DFT results

At the HSE level, triclinic LiZnHB2O5 (space group P1) shows a calculated direct band gap of 6.22 eV, a ρ of 3.02 g/cm3 and an energy relative to the most stable decomposition products of 46 meV per atom.
At the GGA-PBE level, tetragonal SmRu2SiP (space group P4/mmm) (non-spin-polarized) shows a ρ of 8.20 g/cm3 and a N(EF) of 0.35 per eV per atom.
At the GGA-PBE level, orthorhombic LaH2 (space group Pnma) shows a formation enthalpy of -0.49 eV atom⁻¹. Experimentally, LaH2 (Fm-3m) has a formation enthalpy of -48.3 kcal/mol (298 K).
According to r2SCAN+D4, (S4Br2)(BBr3)2 (space group P1) has a formation enthalpy of -0.30 eV atom⁻¹.
According to r²SCAN, monoclinic VMo3O6 (space group Pc) has a net magnetic moment μ of 0.00 Bohr magnetons per atom.
At the r²SCAN level, orthorhombic YPtSi2 (space group Cmcm) shows a formation enthalpy of -1.05 eV atom⁻¹.
According to GGA-PBEsol, monoclinic CsAs2F7 (space group P2/c) has a formation enthalpy of -2.31 eV atom⁻¹.
At the r2SCAN+rVV10 level, hexagonal K2NaSb (space group P63/mmc) shows a ρ of 2.51 g/cm3, an energy relative to the most stable decomposition products of -12 meV per atom and an E_coh per atom of 2.02 eV atom⁻¹.
According to r²SCAN, trigonal Tm2YbCO2 (space group P-3m1) has a formation enthalpy of -2.45 eV atom⁻¹.
At the GGA-PBE level, tetragonal Li3YNiSi2 (space group P4/nmm) shows a ρ of 3.11 g/cm3, an E_coh per atom of 3.75 eV atom⁻¹ and a N(EF) of 0.46 per eV per atom.
According to HSE, monoclinic InTeCl (space group P21/c) has a calculated E_gap of 2.53 eV.
At the GGA-PBE level, TmRhSn (space group P-62m) shows a ρ of 10.46 g/cm3, an energy relative to the most stable decomposition products of -125 meV per atom and a N(EF) of 0.62 per eV per atom.
According to r²SCAN, CsPtAg (space group P63/mmc) has a modulus of rigidity (G) of 13 GPa and a modulus of elasticity in tension of 34 GPa.
According to r2SCAN+rVV10, orthorhombic ordered CsI0.8Br0.2 (space group Amm2) has a formation enthalpy of -1.83 eV atom⁻¹.
According to HSE, tetragonal Rb2PdBr4 (space group P4/mmm) has a calculated direct band gap of 2.67 eV.
According to r²SCAN, orthorhombic K2MgPdF6 (space group Pmma) has a largest atom-resolved magnetic moment of 1.24 Bohr magnetons, a spontaneous magnetization of 0.00 T and an energy of the lowest non-ferromagnetic order relative to the ferromagnetic state of -440 meV per magnetic atom.
At the r2SCAN+U level, monoclinic CaCrO(AsO4) (space group C2/c) shows a net magnetic moment μ of 0.00 Bohr magnetons per atom.
At the HSE level, orthorhombic AsSeS (space group Fdd2) shows a calculated direct band gap of 2.00 eV.
At the GGA-PBEsol level, RbMn2AsPo (space group I4mm) shows a ρ of 6.12 g/cm3.
According to HSE, PaCl3F2 (space group C2/m) has a calculated direct band gap of 4.15 eV.
At the r²SCAN level, K2CS3 (space group C2/m) shows a formation enthalpy of -0.68 eV atom⁻¹.
According to r²SCAN, orthorhombic W2NiBeSi2 (space group Cmcm) has a calculated E_gap of 0.00 eV.
According to r²SCAN, chalcopyrite ZnGeN2 has a ρ of 6.09 g/cm3, an energy relative to the most stable decomposition products of 6 meV per atom and an E_coh per atom of 4.06 eV atom⁻¹.
According to HSEsol, LiCaGeSe3 (space group P-31m) has a calculated E_gap of 2.57 eV.